Calculated properties

## Al(iPr-amd)(CH3) adsorbed on Cu(111), iPr-amd: N,N'-diisopropylacetamidinate
optB88-vdW//rev-vdW-DF2 results
remark: the same calculation in rev-vdW-DF2 missed its lab check
formation energy referenced to solid Al and gas-phase CH4, NH3 and H2: 4.39 eV